Computed values

According to DFT (r2SCAN), Ag-doped Cu at 400 K has a GB segregation free energy of -0.391 eV, a grain boundary segregation energy for the lowest-energy site of -0.613 eV and a ΔV per solute atom of 6.21 Å3.

According to DFT (r2SCAN), Fe in Al at 600 K has a GB segregation free energy of -0.329 eV, a grain boundary segregation energy for the lowest-energy site of -0.720 eV and a ΔV per solute atom of -7.77 Å3.

At the DFT (r2SCAN) level, Zr-doped Ni at 900 K shows a GB segregation free energy of -1.08 eV, a grain boundary segregation energy for the lowest-energy site of -1.24 eV and a ΔV per solute atom of 9.91 Å3.

At the DFT (r2SCAN) level, Ru-doped Cu at 450 K shows a GB segregation free energy of -0.175 eV, a grain boundary segregation energy for the lowest-energy site of -0.251 eV and a ΔV per solute atom of 3.06 Å3.

According to DFT (r2SCAN), Br-doped Cu at 650 K has a GB segregation free energy of -1.11 eV, a grain boundary segregation energy for the lowest-energy site of -1.35 eV and a ΔV per solute atom of 11.8 Å3.

At the DFT (r2SCAN) level, Si in Al at 900 K shows a GB segregation free energy of -0.319 eV, a grain boundary segregation energy for the lowest-energy site of -0.355 eV and a ΔV per solute atom of -2.28 Å3.